Compound & Space group & Case & Method & Remark & Result \\
\hline
Al₂Ga₄N₅P & Cm & Ga_Al× (next to 4 N), 36-site supercell, all Δμ = 0 relative to the elemental phases & r²SCAN+D4 & doubtful: it includes the strain energy of another functional's geometry & energy of formation 1.74 eV \\
NaCd4As3 & R-3m & Bi substituting for Cd (4-fold site), 1 in 16 & HSE06 & - & density of states within about 0.4 eV of the Fermi energy 0.135 states/eV per atom \\
AgCa₅(010) slab & C2/m & thickness t = 7.7 Å & r2SCAN & - & E_vac − E_F 2.79 eV \\
Ga₂Pd₆Sc(100) slab & C2/m & thickness t = 7.6 Å & vdW-DF-cx & - & E_vac − E_F 4.75 eV \\
scheelite-type erbium orthovanadate(001) slab & - & thickness t = 5.5 Å & HISS & doubtful: it includes the strain energy of another functional's geometry & γ_surf 0.62 J m-2 \\
CuPt(001) slab & I4₁/amd & thickness t = 20.9 Å & TM & doubtful: it includes the strain energy of another functional's geometry & γ_surf 2.34 J m-2 \\
AlRu₄Nb₂Ti & R3̄m & Nb_Ti×, 32-site supercell, all Δμ = 0 relative to the elemental phases & PBEsol & - & energy of formation 1.29 eV \\
K₂CsAsO₄(100) slab & I4̄2m & thickness t = 9.6 Å & HSE06 & - & γ_surf 0.35 J m-2 \\